Computed values

* (021) monoclinic BaAs2O6 surface [#15]: r²SCAN surface energy σ 0.5 J m-2
* (10-10) hexagonal Mg8ZnN6 surface [#193]: r²SCAN surface energy σ 1.5 J m-2
* (11-20) trigonal CaCd4Te5 surface [#156]: GGA-PBEsol surface energy σ 0.2 J m-2
* (112) tetragonal Mg5SeS4 surface [#139]: r²SCAN+rVV10 surface energy σ 0.7 J m-2
* (210) pyrite-type CdS2 surface: r²SCAN+rVV10 surface energy σ 0.6 J m-2
* (101) monoclinic TiMo3As4 surface [#6]: r²SCAN+rVV10 surface energy σ 1.5 J m-2
* Cu5Ge [R32], (01-12) surface: GGA-PBEsol surface energy σ 1.6 J m-2
* (11-20) rhombohedral Ag3NSeO3 surface [#161]: r²SCAN surface energy σ 0.5 J m-2
* (111) orthorhombic Zr6C2O surface [#58]: r²SCAN surface energy σ 2.1 J m-2
* (112) monoclinic Cu5Zn4Te3O18 surface [#15]: r²SCAN surface energy σ 1.0 J m-2
* (10-10) wurtzite GaP surface [#186]: r²SCAN surface energy σ 0.8 J m-2; vs experiment: GaP (zinc-blende, F-43m): surface energy = 1.9 J/m² ((110) face)
* (110) orthorhombic Ga16Al16SbAs31 surface [#42]: r²SCAN surface energy σ 1.3 J m-2
* (100) tetragonal Hf3ZrO8 surface [#115]: r²SCAN surface energy σ 1.1 J m-2
* (010) orthorhombic TiSe5 surface [#63]: r²SCAN+D4 surface energy σ 0.1 J m-2
* Ta11MoSi24 [C2], (22-1) surface: r²SCAN surface energy σ 2.3 J m-2
* (112) orthorhombic CePt2Au3 surface [#44]: r²SCAN surface energy σ 1.3 J m-2